Simulation summary

formula & symmetry & system & theory & result \\
\hline
InGa2N3 & Cm & - & DFT-PBE & theoretical smallest valence-to-conduction band gap at the same k-point 0.660 eV \\
NbSiC$_2$ & P3m1, trigonal & +2.4% uniaxial strain along [0001] & PET-MAD-S 1.6 (machine-learned potential) & atomic volume 12.4 A^3/atom \\
Cd$_2$ZnSeTe$_2$ & P3m1, trigonal & -0.75% biaxial strain in the (0001) plane & DFT-PBEsol & CBM effective mass 0.05 m_0 \\
niobium phosphide (NbP) & P-6m2, hexagonal & -0.75% biaxial strain in the (10-10) plane & WC+SOC & mean density of states in a window of roughly ±0.2 eV centred on E$_F$ 0.319 states/eV per atom; average electron speed at the Fermi level 3.061 10⁵ m/s \\